Simulation summary

ωB97X-D3(BJ) run on NbHI₄···AlH₂I product complex formed by gas-phase ligand exchange between NbI₅ and AlH₃, singlet finished: Mayer bond order of the additional I–Al bond between the two reactants = 0.71, Hirshfeld partial charge summed over the first reactant's atoms = 0.08 e